DFT results

* α-cristobalite SiO2(101) with 4.9 single silanols per nm², etch step (*O)2(*S)SiF + HF(g) + H2O(g) → (*O)2SiF2 + *SH + H2O(g) (HF breaking the Si-S back bond, with H2O as the proton's relay; S in place of one of the site's O neighbours), 1.63 nm² cell: r2SCAN+rVV10 E_HOMO − E_vac of the slab (after the step, any gaseous product desorbed) -7.21 eV, E_LUMO − E_vac of the slab (after the step, any gaseous product desorbed) -1.54 eV, outward surface dipole change per cell from before to after the step, with any gas-phase product removed 0.12 e Å